Computed values

Within r2SCAN meta-GGA, Dy₂InSi₂ (Pbam) is found to have a formation energy of -0.75 eV/atom.